Computed values

Calculations on BaIr<sub>2</sub>GaAs [#107] with r2SCAN meta-GGA yield a main component V<sub>zz</sub> of the EFG tensor at Ir of 8.53 ×10²¹ V/m² and a quadrupole asymmetry parameter for iridium of 0.12.
With r2SCAN meta-GGA, we obtain for Hf<sub>2</sub>Rh<sub>5</sub>Ir [#55] a main component V<sub>zz</sub> of the EFG tensor at Hf of 1.45 ×10²¹ V/m², a quadrupole asymmetry parameter for hafnium of 0.14, an absolute value of the nuclear quadrupole coupling constant of hafnium of 118 MHz, a highest zero-field quadrupole resonance frequency of the Hf nuclei of 25.3 MHz, a main component V<sub>zz</sub> of the EFG tensor at Ir of -7.25 ×10²¹ V/m² and a quadrupole asymmetry parameter for iridium of 0.09.
Calculations on SrPt<sub>2</sub>In [#166] with r2SCAN meta-GGA yield a main component V<sub>zz</sub> of the EFG tensor at Pt of 20.3 ×10²¹ V/m² and a quadrupole asymmetry parameter for platinum of 0.00.
Calculations on RbBaHgBr<sub>5</sub> [#15] with r2SCAN+rVV10 yield a main component V<sub>zz</sub> of the EFG tensor at Hg of -8.22 ×10²¹ V/m², a quadrupole asymmetry parameter for mercury of 0.62, an absolute value of the nuclear quadrupole coupling constant of mercury of 76.9 MHz and a highest zero-field quadrupole resonance frequency of the Hg nuclei of 40.8 MHz.